DFT results

- CoPt2Sn in P4/mmm: r2SCAN+rVV10 (remark: not the ground state) electronic DOS in a window of about ±0.2 eV centered on the Fermi energy 0.391 states/eV per atom, Fermi-surface average of vF 4.772 10⁵ m/s, spin polarisation in the vicinity of the Fermi level -20.55 %, highest spin magnetic moment among all atomic sites 1.899 μB
- Pd3WS3Se2 in Cm: HSE06 average volume per atom 19 Å³ per atom